Computed values

HSE06 at r2SCAN's lattice gives the complex formed by a C self-interstitial and a Si-on-C antisite defect (C_i–Si_C) in 4H-SiC (P63mc) (4H, q = 0, C1 defect symmetry) a C–C bond length at the defect of 1.477 angstrom.
optB88-vdW//r2SCAN+rVV10 predicts that the reaction HfCp(NMe2)3 → Hf(C5H5)(NMe2)2* + NMe2* (HfCp(NMe2)3 = (cyclopentadienyl)tris(dimethylamido)hafnium) at a full inhibitor layer of butylamine (bound by BuNH2 → C4H10N* + ½ H2; 6.1 per nm²), less one molecule per cell, on clean tungsten (110) surface (in-plane cell area 1.48 nm²) (remark: not checked against measurements; from a constrained structure, not a true saddle) has an apparent activation energy relative to the separated reactants of 6.64 eV, an activation energy from the adsorbed state of 7.59 eV and a shift of the transition-state energy by the inhibitor, inhibited less uninhibited surface, each at its best site of 8.87 eV.
ωB97X-D3(BJ) predicts that gaseous SrCl2 (name: strontium dichloride) has a Sr–Cl distance (center to ligand) of 2.600 angstrom and a Cl-Sr-Cl bond angle of 150 deg.
PBEsol predicts that TiO2:Al (rutile, 2 Al_Ti + 1 V_O in 16 f.u.) (min-energy config. found, (110) film, 50% of full strain to IrO2 lattice, SG Cm, ideal rutile axes, a ≤ b) (remark: not checked against measurements; the rutile cell can't hold a distortion that may lower it; for one orientation of the dopants; undoped rutile TiO2 comes out much too soft; includes local shifts around the defects) has an average polar shift of Ti in the a direction of 0.041 angstrom, a mean polar off-centring of titanium along the b axis of 0.041 angstrom and a site-averaged Ti polar displacement δc of 0.094 angstrom.
transition-state theory on rev-vdW-DF2//r2SCAN+rVV10 predicts that the reaction MoO2Cl2 → MoO2Cl* + Cl* at a full inhibitor layer of butylphosphonic acid (bound by BuPO3H2 + OH* → PC4H10O3* + H2O; 3.3 per nm²), less one molecule per cell, on non-crystalline HfO2 with 6.7 surface OH groups per square nanometer (cell footprint 1.19 nm², gas pressure set to 10 Pa) (remark: not checked against measurements; one patch of a glass that a learned potential made; with estimated vibrations) has a log10[k(400 °C)/s⁻¹] for the adsorbed precursor state reacting of 10.5.
HSE06 ΔSCF predicts that an N atom (bonded to 3 Si at 1.67 to 1.78 Å; 2.8 Å from the defect's centre; 6.5 Å into the amorphous Si3N4 from the interface) at an N vacancy (charge +1; 4.6 Å into the amorphous Si3N4 from the interface) in a stack of SiO2 film on Si3N4 (remark: atoms' shifts narrowly missed their lab check; one small model of the interface) has a N 1s BE shift (reference: mean peak position inside the amorphous Si3N4, defect absent) of -0.78 eV.
HSE06 gives nitrogen vacancy near the Si3N4/Si(111) interface (3.6 Å from interface 2 in a-Si3N4, coordinated by 3 Si) (remark: one site in one model; one charge is only metastable; the glass itself may hold the carrier; includes a wider rearrangement of the stack; the carrier is trapped on other atoms nearby; its rebonding leaves an atom further out short of a bond; not converged with the cell's size; this method missed its lab check) a (+1/0) charge transition level above the VBM of amorphous Si3N4 of 2.75 eV and an EC − Et (+1/0, a-Si3N4) of 1.69 eV.
harmonic transition-state theory on RPBE//rev-vdW-DF2 gives the reaction Co(CO)* → Co* + CO* on Co/Si-terminated CoSi(100) precovered with 13.7 Si per nm² (slab cell with a surface area of 1.17 nm²) (remark: the barrier may be too high, as the path starts above the reactants' lowest state; the saddle has no imaginary mode on a rigid slab) a log10 of the forward rate constant in s⁻¹ at 200 °C of -5.9, a log10 of the forward rate constant in s⁻¹ at 300 °C of -2.7 and a log10 of the forward rate constant in s⁻¹ at 400 °C of -0.5.